Calculated properties

## an isolated pair of neutral Sb and Xe atoms, lowest electronic state found
scalar-relativistic r²SCAN results
highest occupied one-electron energy level at an internuclear separation of 2.4 Å: -3.81 eV
highest occupied one-electron energy level at an internuclear separation of 2.6 Å: -3.88 eV
highest occupied one-electron energy level at an internuclear separation of 2.8 Å: -3.99 eV
highest occupied one-electron energy level at an internuclear separation of 3 Å: -4.50 eV
highest occupied one-electron energy level at an internuclear separation of 3.25 Å: -4.98 eV
highest occupied one-electron energy level at an internuclear separation of 3.5 Å: -5.32 eV

## two-atom system of uncharged C and Hf in free space, lowest-energy electronic state found
scalar-relativistic r²SCAN results
highest occupied one-electron energy level at an internuclear separation of 0.5 Å: -2.83 eV
highest occupied one-electron energy level at an internuclear separation of 0.6 Å: -2.31 eV
highest occupied one-electron energy level at an internuclear separation of 0.7 Å: -3.35 eV
highest occupied one-electron energy level at an internuclear separation of 0.8 Å: -3.53 eV
highest occupied one-electron energy level at an internuclear separation of 0.9 Å: -3.47 eV
highest occupied one-electron energy level at an internuclear separation of 1 Å: -3.51 eV

## two-atom system of uncharged K and Pd in free space, lowest-energy electronic state found
scalar-relativistic r²SCAN results
highest occupied one-electron energy level at an internuclear separation of 2 Å: -3.19 eV
highest occupied one-electron energy level at an internuclear separation of 2.2 Å: -3.22 eV

## two-atom system of uncharged Cs and Re in free space, lowest-energy electronic state found
scalar-relativistic r²SCAN results
highest occupied one-electron energy level at an internuclear separation of 0.4 Å: -3.60 eV
highest occupied one-electron energy level at an internuclear separation of 0.45 Å: -5.74 eV
highest occupied one-electron energy level at an internuclear separation of 0.5 Å: -5.81 eV
highest occupied one-electron energy level at an internuclear separation of 0.6 Å: -2.51 eV
highest occupied one-electron energy level at an internuclear separation of 0.7 Å: -3.21 eV
highest occupied one-electron energy level at an internuclear separation of 0.8 Å: -4.46 eV

## two-atom system of uncharged V and As in free space, lowest-energy electronic state found
scalar-relativistic r²SCAN results
highest occupied one-electron energy level at an internuclear separation of 1.2 Å: -3.60 eV
highest occupied one-electron energy level at an internuclear separation of 1.3 Å: -4.00 eV
highest occupied one-electron energy level at an internuclear separation of 1.4 Å: -3.95 eV
highest occupied one-electron energy level at an internuclear separation of 1.5 Å: -3.74 eV
highest occupied one-electron energy level at an internuclear separation of 1.6 Å: -4.56 eV
highest occupied one-electron energy level at an internuclear separation of 1.8 Å: -4.87 eV

## two-atom system of uncharged He and Nb in free space, lowest-energy electronic state found
scalar-relativistic r²SCAN results
highest occupied one-electron energy level at an internuclear separation of 1.3 Å: -3.27 eV
highest occupied one-electron energy level at an internuclear separation of 1.4 Å: -3.31 eV
highest occupied one-electron energy level at an internuclear separation of 1.5 Å: -3.34 eV
highest occupied one-electron energy level at an internuclear separation of 1.6 Å: -3.37 eV
highest occupied one-electron energy level at an internuclear separation of 1.8 Å: -3.42 eV
highest occupied one-electron energy level at an internuclear separation of 2 Å: -3.48 eV

## two-atom system of uncharged Si and Ga in free space, lowest-energy electronic state found
scalar-relativistic r²SCAN results
highest occupied one-electron energy level at an internuclear separation of 0.5 Å: -3.44 eV
highest occupied one-electron energy level at an internuclear separation of 0.6 Å: -6.79 eV
highest occupied one-electron energy level at an internuclear separation of 0.7 Å: -7.53 eV
highest occupied one-electron energy level at an internuclear separation of 0.8 Å: -7.13 eV
highest occupied one-electron energy level at an internuclear separation of 0.9 Å: -6.72 eV
highest occupied one-electron energy level at an internuclear separation of 1 Å: -6.71 eV

## two-atom system of uncharged I and Cs in free space, lowest-energy electronic state found
scalar-relativistic r²SCAN results
highest occupied one-electron energy level at an internuclear separation of 0.35 Å: -2.85 eV
highest occupied one-electron energy level at an internuclear separation of 0.4 Å: -4.08 eV
highest occupied one-electron energy level at an internuclear separation of 0.45 Å: -4.70 eV
highest occupied one-electron energy level at an internuclear separation of 0.5 Å: -7.71 eV
highest occupied one-electron energy level at an internuclear separation of 0.6 Å: -5.87 eV
highest occupied one-electron energy level at an internuclear separation of 0.7 Å: -5.15 eV